Simulation summary

Crystal, Space group, Theory, Remark, Energy relative to the ordered P3̄m1 structure [meV/atom]
hexagonal NbMo₂N₃, P6̄m2, DFT (LDA), doubtful: it includes the strain energy of another functional's geometry, 3.445